Calculated properties

When the reaction [C2H4S2]H* + Hf(NMe2)4 → [C2H4S2]Hf(NMe2)3* + HNMe2 (Hf(NMe2)4 = tetrakis(dimethylamido)hafnium) at a full inhibitor layer of 1,2-ethanedithiol (bound by ethanedithiol + OH* → C2H5S2* + H2O; 3.3 per nm²) on amorphous HfO2 with 6.7 OH per nm² (1.19 nm² cell) is calculated with optB88-vdW//r²SCAN+rVV10 (remark: not checked against measurements; one patch of a glass that a learned potential made), the ΔETS (vs. separated reactants) is -0.71 eV, the activation energy from the adsorbed state is 0.34 eV, the final-state energy with products adsorbed, relative to reactants at infinite separation is -1.82 eV and the reaction energy from the separated reactants to the separated products is -0.96 eV.